According to HSE06, cubic TiPbO3 in Pm-3m has a calculated band gap of 2.69 eV. At the PBE level, Zn2CdMg2O5 in R3m shows a mean electron mass of 0.21 m_e. At the GW (G0W0 from PBE) level, K2Se3 in Cmc21 shows a calculated band gap of 1.45 eV. According to r2SCAN+SOC, Ti5HfN6 in P-1 (remark: doubtful: it includes the strain energy of another functional's geometry) has an energy of formation of -1.93 eV/atom. At the r2SCAN level, CoLiCs2F6 in R-3m (remark: doubtful: the run may have ended in a false, metastable or unconverged electronic or spin state) shows a calculated band gap of 0.00 eV. According to PBEsol, CsYO2 in P63/mmc (at 3 GPa) has a change in volume of -3.143 %. At the PBE level, Hf2Ta3NbC6 in Cm shows a density of 12.68 g/cm³, a mean distance to the nearest neighbour of 2.240 Å, a lattice constant a of 13.94 Å, a lattice constant b of 3.206 Å, a lattice constant c of 6.414 Å and a β of the conventional cell of 103.3 °. According to r2SCAN, Ga2BSbAs2 in P3m1 has a hole mass (harmonic mean over directions) of 0.151 m_e.